Calculated properties

[Boltzmann equation in r2SCAN+rVV10] Ag1 In1 Se3 Zn1 (No. 8): wave-like tunneling fraction of the lattice thermal conductivity at 300 K from r2SCAN with van der Waals corrections = 7.74 %, κ_L,max/κ_L,min at 300 K (r2SCAN, BTE) = 1.26, worst-direction phonon thermal conductivity k_ph at 300 K (Boltzmann transport, r2SCAN) = 1.26 W/(m·K), mean relative phonon linewidth at 300 K (dispersion-corrected r2SCAN) = 4.6 %, Tr(κ_L)/3 at 300 K from DFT (r2SCAN) and the Boltzmann transport equation = 1.38 W/(m·K)
[Boltzmann equation in r2SCAN+rVV10] Cd2 Mg1 Se3 (No. 44): wave-like tunneling fraction of the lattice thermal conductivity at 300 K from r2SCAN with van der Waals corrections = 1.63 %, κ_L,max/κ_L,min at 300 K (r2SCAN, BTE) = 1.33, worst-direction phonon thermal conductivity k_ph at 300 K (Boltzmann transport, r2SCAN) = 4.22 W/(m·K), mean relative phonon linewidth at 300 K (dispersion-corrected r2SCAN) = 1.8 %, Tr(κ_L)/3 at 300 K from DFT (r2SCAN) and the Boltzmann transport equation = 4.93 W/(m·K)